Computed values

formula  system  theory  remark  result
B1 RbH  -  PET-OMAD-S (machine-learned potential)  -  modulus of rigidity (Hill average) 9.05 GPa; E_Hill 22.69 GPa; C11 30.86 GPa; C12 7.51 GPa; C44 7.63 GPa; VRH Poisson's ratio 0.253
calcite-type GaBO3  +3% biaxial strain parallel to (0001)  DFT-PBEsol  doubtful  strain-induced change in total energy 22.33 meV per atom